An O atom (neighbours Ga at 1.84 Å (which has 4 O), In at 2.10 Å (4 O), In at 2.14 Å (4 O); 3.48 Å from the defect) at an O vacancy (charge 0; the missing O was bonded to 3 In and 1 Zn; nearest metals In at 1.7 Å, Zn at 2.0 Å, In at 2.5 Å, In at 2.9 Å and In at 2.9 Å) in InGaZnO4 (amorphous, low density, 5.53 g/cm³) was studied in HSE06 ΔSCF on r2SCAN geometries (remark: not checked against measurements; a learned potential made the glass), where its O 1s chemical shift in binding energy, referenced to the average of all O sites in the defect-free film equals 0.39 eV.